Simulation summary

Compound & System & Functional & Remark & Segregation energy from a substitutional site in bulk W (negative if bound) (most stable site) [eV] \\
\hline
Ta at the Σ3 (111)[1-10] symmetric tilt grain boundary in bcc W & one solute atom per 0.70 nm² & DFT (r2SCAN) & this method missed its lab check & -0.22 \\